Compound	Space group	System	Functional	Result
Ca3CuN2O	P4/mmm	uniaxial [001] strain of +3%	GGA-PBEsol	volume 14.8 A^3/atom
CaLu2O4	Fd-3m	-	TPSS	calculated direct band gap 3.867 eV
Nb2SeS	Fmm2	-	GGA-PBEsol	heat of formation -0.85 eV atom⁻¹
Ag2SbGaTe4	Aem2	-	PET-MAD-S 1.6 (machine-learned potential)	volume 34.1 A^3/atom
NbRhAu	I4mm	-	N12	DOS near EF (about ±0.2 eV) 0.651 states/eV per atom; mean Fermi velocity ⟨vF⟩ 3.421 10⁵ m/s
Se	Pnnm	-	rev-vdW-DF2	electron band mass 0.35 m_0
hexagonal SrNiO3	P6_3/mmc	at a pressure of 6 GPa	GGA-PBEsol	directional harmonic mean hole mass ⟨1/mh*⟩⁻¹ 3.130 m_0; median energy of optical excitations 3.015 eV
In2SeS	P-6m2	+2% equibiaxial strain in (0001)	r2SCAN+D4	electron band mass 0.13 m_0